DFT results

When Sc$_{2}$Fe$_{2}$CSn$_{2}$ (space group C2/m) (ferromagnetic) is calculated with MVS, the total magnetic moment per atom is 0.79 μ_B/atom.
When CrRuP (space group Pnma) (under 7.5 GPa pressure) is calculated with r²SCANh, the total magnetic moment per atom is 0.00 μ_B/atom.